Simulation summary

## C2H4N2Se2 (space group P21/c)
vdW-DF-cx results
remark: doubtful
reciprocal of the direction-averaged inverse hole effective mass: 1.844 m_e

## C38H22 (space group P21/c), external pressure of 2 GPa
DFT (LDA) results
reciprocal of the direction-averaged inverse hole effective mass: 2.332 m_e

## HgZn4SeTe4 (space group Cm)
DFT-r2SCAN results
reciprocal of the direction-averaged inverse hole effective mass: 0.410 m_e

## θ-Al2O3 (space group C2/m), +2.25% shear strain between [100] and [010]
mBJ results
reciprocal of the direction-averaged inverse hole effective mass: 4.103 m_e

## ScAg2SbS4 (space group P2/m)
DFT-r2SCAN results
reciprocal of the direction-averaged inverse hole effective mass: 0.194 m_e
median photon energy hν for optical transitions: 3.310 eV

## Ag2KPCl6 (space group R3), +3% biaxial strain parallel to (0001), zero out-of-plane strain
WC results
remark: doubtful
reciprocal of the direction-averaged inverse hole effective mass: 2.001 m_e

## Ag2LaSbTe3S (space group Pm), on the lattice of Na2LaSbTe3S
DFT-r2SCAN results
remark: doubtful
reciprocal of the direction-averaged inverse hole effective mass: 0.326 m_e

## Zr3PbBa2O9 (space group C2), biaxial ε∥ = +3.6%, (100) plane
DFT (LDA) results
remark: doubtful
reciprocal of the direction-averaged inverse hole effective mass: 1.549 m_e

## Cs5AuO2Te (space group P4/mmm), -1.5% uniaxial strain along [001]
DFT-r2SCAN results
remark: doubtful
reciprocal of the direction-averaged inverse hole effective mass: 1.848 m_e

## BiScO3 (space group P-3m1)
rSCAN results
reciprocal of the direction-averaged inverse hole effective mass: 1.024 m_e

## SnZnCdO4 (space group Pmma)
DFT-PBEsol results
remark: doubtful
reciprocal of the direction-averaged inverse hole effective mass: 2.974 m_e

## LiSbO3 (space group R-3c)
DFT-PBEsol results
reciprocal of the direction-averaged inverse hole effective mass: 2.365 m_e

## In5AlP4As2 (space group P3m1)
DFT-PBEsol results
remark: doubtful: the gap is so narrow that the bands may be inverted
reciprocal of the direction-averaged inverse hole effective mass: 0.088 m_e

## CH4N2S (space group P21212), at 0.5 GPa
r2SCAN+rVV10 results
remark: doubtful
reciprocal of the direction-averaged inverse hole effective mass: 1.667 m_e

## Sr2Ca2Mg2P2BiSb (space group Cm)
BLYP results
reciprocal of the direction-averaged inverse hole effective mass: 0.380 m_e

## Zn3Se2S (space group Pm)
mBJ results
reciprocal of the direction-averaged inverse hole effective mass: 0.522 m_e